formula, space group, theory, states at Fermi level with spin-orbit coupling [per eV per atom], cohesive energy with spin-orbit coupling [eV/atom]
tetragonal TaRu3Al2, P4/mmm, r2SCAN, 0.32, 6.25